Simulation summary

Calculations on BaLa₂ZnTe₅ (space group No. 140) with r²SCANh yield a volume of 34 Å³/atom. Calculations on Ba₃Hf₂O₇ (space group No. 139) with r²SCAN yield a volume of 16 Å³/atom.